Simulation summary

At the r²SCAN with the gap of HSE06, with independent particles level, Bi$_3$InTa$_4$O$_{16}$ (P1, triclinic) shows a highest principal refractive index n$_{max}$ (450 nm) of 2.44.
At the Ziman's formula (on r²SCAN's electron-phonon coupling, with PBEsol's spin-orbit correction) level, BaPb (Cmcm) shows a phonon-limited TCR at 300 K (r2SCAN, including any SOC correction) of 0.339 % per K.